[r²SCAN] ZrMn4Si2 in P42/mnm: magnetic moment per atom = 0.00 μB per atom